First-principles data

With HISS, we obtain for Mg substituting for Ga, with H added, near the a-SiO2/a-InGaZnO4 interface (2.7 Å from interface 1 on the amorphous InGaZnO4 side) (remark: one site in one model; involves a charge at which the stack's own anions bond to each other; the same calculation in HSE06 missed its lab check) a (+2/0) charge transition level above the a-InGaZnO4 VBM of 1.17 eV.